Simulation summary

We ran r2SCAN on Ta2Nb3Ru5 (P2/m) and found that its density of electronic states g(E) within roughly 0.4 eV on either side of the Fermi level is 0.559 states/eV per atom.

When Se$_3$S$_5$ (P1, no. 1) is calculated with HSE06+D3(BJ), the theoretical VBM–CBM gap is 1.6 eV.

We ran r2SCAN+D3(BJ) on the (10-10) surface of CaCuSn (P-62m) (19.1 Å film) and found that its work function φ is 3.0 eV.

When a (110) slab of Ti$_2$MoAl intermetallic (about 14 Å thick, with Ta for the outermost Ti) is calculated with PBEsol, the density of electronic states g(E) within roughly 0.2 eV on either side of the Fermi level is 0.716 states/eV per atom.

When Bi2Al4O9 (Pbam) is calculated with HSE06, the E$_{form}$ is -2.5 eV per atom.

We ran PBEsol on Cd$_4$O$_2$TeSe (I$\bar{4}$, no. 82) and found that its G$_{Hill}$ is 13.93 GPa, its polycrystalline Young's modulus (Hill) is 39.20 GPa, its highest Γ-point phonon frequency of the simulation cell is 415.8 cm⁻¹, its ΔH$_{mix}$ relative to Cd$_2$OSe (I$\bar{4}$2d) and Cd$_2$OTe (I$\bar{4}$2d) is 5.675 meV/atom, its Voigt-Reuss-Hill Poisson ratio ν$_{VRH}$ is 0.407 and its longitudinal wave speed c$_L$ in a polycrystal is 3.729 km/s.

We ran r2SCAN on La$_2$Zn$_2$CdGa$_2$ intermetallic (C2/m, no. 12) and found that its E$_{form}$ is -0.5 eV per atom.

We ran r2SCAN on Ge substituting for Si in WRu3Si2 (P4/mmm) (25% Ge) and found that its density of electronic states g(E) within roughly 0.4 eV on either side of the Fermi level is 0.407 states/eV per atom.

When Zr$_3$HfSe$_4$H$_8$ (R3m, no. 160) is calculated with PET-OMAD-S (machine-learned potential), the E$_{form}$ is -0.9 eV per atom.

When a 2D form of ScOCl (scandium oxychloride) (Pmmn, no. 59) (2 layers) is calculated with LDA, the conduction band minimum below the vacuum level is 4.4 eV.

When Ti$_8$Zn intermetallic (I4/mmm, no. 139) is calculated with BEEF-vdW, the density of electronic states g(E) within roughly 0.2 eV on either side of the Fermi level is 1.339 states/eV per atom.

We ran r2SCAN on the neutral In vacancy (VIn) (site 4 of 6) in indium gallium aluminum nitride (In$_6$GaAlN$_8$) (Pm, no. 6) (32-atom cell) and found that its net magnetic moment of the simulation cell (spin only) is 3 μB and its largest local spin magnetic moment μ$_{spin}$ is 0.691 μB.

When the (001) monoclinic K2TiBr4I2 surface (C2/m, no. 12) (18.7 Å film) is calculated with r2SCAN, the ionisation energy is 6.3 eV.

We ran rVV10 on SnHf$_2$S$_5$Se (Cm, no. 8) (remark: without LO-TO splitting) and found that its highest-frequency Γ mode without LO–TO splitting is 313 cm⁻¹.

When the neutral Li vacancy (VLi) in potassium lithium bismuth oxide (KLi$_6$BiO$_6$) (R$\bar{3}$m, no. 166) (28-atom cell, from the pure elements) is calculated with SevenNet-0 (machine-learned potential), the E$_f$ is 3.4 eV.

When Ga at the Si position (GaSi) (site 1 of 3) in zirconium cobalt silicide (Zr$_2$Co$_{12}$Si$_7$) (P$\bar{6}$, no. 174) (1 in 14) is calculated with r2SCAN (remark: doubtful: the moment doesn't fit the electron count, so bands are partly filled on this k-mesh), the net magnetic moment of the simulation cell (spin only) is 9.143 μB and the largest local spin magnetic moment μ$_{spin}$ is 1.227 μB.